First-principles data

PET-OMat-S (machine-learned potential) run on Co₄Ni₂Pd₅Pt [P1, triclinic], P1 atomic arrangement with 40% mixed pairs finished: E_form = 0.04 eV/atom
PET-OMat-S+D3(BJ) (machine-learned potential) run on Cd₅STe₅Zn [P3m1, trigonal] finished: E_form = -0.38 eV/atom
PBEsol run on Ca9Te2SeC9 [P-62m] finished: E_form = -0.51 eV/atom
r2SCAN run on CuGa2AsSe2 [I-4m2] finished: E_form = -0.53 eV/atom
PBEsol run on BeAg2SnSe4 [I-42m] finished: E_form = -0.31 eV/atom
PBEsol run on Fe₂Ga₃Mn [Cmmm, orthorhombic] finished: E_form = -0.12 eV/atom
RPA@r2SCAN run on TaOF2 [P4/mmm] finished: E_form = -2.78 eV/atom
r2SCAN run on CsHg₄KNa₂P₄ [I4mm, tetragonal] finished: E_form = -0.15 eV/atom
vdW-DF3-opt2 run on Au₃In₃S₃SeTe₂ [Cm, monoclinic] (remark: doubtful: it includes the strain energy of another functional's geometry) finished: E_form = -0.20 eV/atom
LDA run on MoS₈Ti₂Zr [P2/m, monoclinic] (remark: doubtful: it includes the strain energy of another functional's geometry) finished: E_form = -1.39 eV/atom
BEEF-vdW run on AlO₄W [Cmmm, orthorhombic] finished: E_form = -2.46 eV/atom
PET-MAD-S 1.6 (machine-learned potential) run on H₆Pb₂Zn [P2₁/c, monoclinic] (remark: doubtful: it includes the strain energy of another functional's geometry) finished: E_form = 0.35 eV/atom
mBEEF run on CuSiF6 [P-31c] (remark: doubtful: it includes the strain energy of another functional's geometry) finished: E_form = -2.70 eV/atom
LDA run on NbSe₆Te₂W₃ [P6̄m2, hexagonal] (remark: doubtful: it includes the strain energy of another functional's geometry) finished: E_form = -0.53 eV/atom
r2SCAN+D3(BJ) run on BiSb3As4Se4 [Cm] finished: E_form = -0.11 eV/atom
PET-OMat-S (machine-learned potential) run on Co5GaAs [P4/mmm] finished: E_form = -0.02 eV/atom